Within B3LYP-D4/C-PCM with no outer waters, [WO(H3SiO4)(OH)2(H2O)2] in aqueous solution (distorted octahedral, doublet, ligand bound by 1 O, protonated at O ×3; ligand, in any protonation state: silicate) is found to have a d(O–H) of the most positively charged hydrogen of 0.972 Å, a zero-point vibrational energy of 334.4 kJ/mol and a CN_W of 6.
Within B3LYP-D4/C-PCM with no outer waters, the [Zn(C6H15NO3)(H2O)2]²⁺ complex in water (distorted octahedral, singlet, ligand bound by 3 alcohol OH and 1 amine N, protonated at coordinated alcohol O ×3; ligand, in any protonation state: triethanolamine) is found to have a d(O–H) of the most positively charged hydrogen of 0.972 Å, a zero-point vibrational energy of 720.4 kJ/mol and a CN_Zn of 6.